First-principles data

Task: estimate the PBEsol result for Y solute atom at the [0001]-tilt Σ7 (21-30) symmetric GB in hexagonal close-packed Ru (areal solute density 1/0.61 nm⁻²) (remark: only its sign in r2SCAN was checked against measurements; the host has moments that may be an artifact).
Answer: ΔW_sep per solute atom (Rice-Wang), as-cleaved solute site, negative for embrittlement -0.73 eV